First-principles data

| formula | symmetry | system | theory | calculated E<sub>gap</sub> [eV] | expt. |
|---|---|---|---|---|---|
| α-niobium dioxide | I4<sub>1</sub>/a | -1% biaxial strain in the (001) plane | vdW-DF3-opt1 | 0.50 | unstrained NbO2 (I41/a): band gap = 0.88 eV |
| tetragonal AlFeSrSe<sub>4</sub> | P4/nbm | at 2 GPa | rSCAN | 0.51 | - |